Computed values

| formula | case | functional | remark | transition level above valence band of 4H-SiC (+1/0) [eV] |
|---|---|---|---|---|
| unsaturated bond on a C atom bonded to three Si atoms, close to the interface of SiO₂ on 4H-SiC(11-20) | site 0.9 Å into 4H-SiC from slab interface 2 | DFT-HSE06 | one site in one model; one charge is only metastable; this method failed its lab check | -0.11 |